First-principles data

6H-zinc(II) sulfide, Zn-site Cd (site 1 of 3), 1/24 substitution by r2SCANh -> calculated largest gap near EF 3.304 eV, calculated HOMO-LUMO energy gap ΔEHL 3.304 eV; vs experiment: undoped ZnS (6H, P63mc): band gap 3.84 eV
Sr3CaF8 (space group I4/mmm), Ca-site Bi, 1/4 substitution by B3PW91 (remark: doubtful: the run may have ended in a false, metastable or unconverged electronic or spin state) -> calculated largest gap near EF 6.247 eV, calculated HOMO-LUMO energy gap ΔEHL 0.000 eV
Bi2Sb2SeTe5 (space group C2/m), neutral Sb vacancy defect, 40-atom simulation cell by r2SCAN0 -> calculated largest gap near EF 0.546 eV, calculated HOMO-LUMO energy gap ΔEHL 0.000 eV
SrCrF4 (space group I4/mcm), O substituting for F, 1 in 16 by DD-r2SCANH -> calculated largest gap near EF 6.017 eV, calculated HOMO-LUMO energy gap ΔEHL 6.017 eV, cell spin magnetic moment 15 μ_B, maximum local spin moment 3.322 μ_B
MgSc2GeO6 (space group R3), Ge-site Sb, doped with 25% antimony by rev-vdW-DF2 -> calculated largest gap near EF 2.760 eV, calculated HOMO-LUMO energy gap ΔEHL 0.199 eV
Sn2Ge3Si3 (space group Amm2) by HSE06 -> calculated largest gap near EF 0.444 eV, calculated HOMO-LUMO energy gap ΔEHL 0.444 eV
Ca6GeO8 (space group Fm-3m), neutral Ge-on-Ca antisite, 30-atom cell by AM05 -> calculated largest gap near EF 1.828 eV, calculated HOMO-LUMO energy gap ΔEHL 1.828 eV
akimotoite (MgSiO3) (space group R-3), Ga substituting for Si, 1 in 8 by PBE0 -> calculated largest gap near EF 7.218 eV, calculated HOMO-LUMO energy gap ΔEHL 0.000 eV, cell spin magnetic moment 1 μ_B, maximum local spin moment 0.126 μ_B; vs experiment: undoped MgSiO3 (enstatite, Pbca): band gap 8.8 eV (300 K, normal-incidence specular reflectance)
monoclinic lanthanum tantalate by HLE17 -> calculated largest gap near EF 3.098 eV, calculated HOMO-LUMO energy gap ΔEHL 3.098 eV
La2CN3Cl (space group Cmmm), neutral La vacancy (6-fold site), 28-atom cell by HSE06 -> calculated largest gap near EF 1.575 eV, calculated HOMO-LUMO energy gap ΔEHL 1.575 eV, cell spin magnetic moment 1 μ_B, maximum local spin moment 0.189 μ_B
Ga4Al2BP7 (space group R3m), Ga-site Sn (site 4 of 4), 1/16 substitution by HSE06 -> calculated largest gap near EF 1.329 eV, calculated HOMO-LUMO energy gap ΔEHL 0.000 eV
CdZn2Te3 (space group P3m1), Te-site I (site 1 of 6), 1/18 substitution by r2SCAN -> calculated largest gap near EF 1.082 eV, calculated HOMO-LUMO energy gap ΔEHL 0.000 eV